DFT results

Cu1 N3 Si2 in Cmc21, (1 1 0) surface plane, 9.5 Å thick film
functional: HSE
CBM depth below vacuum: 2.00 eV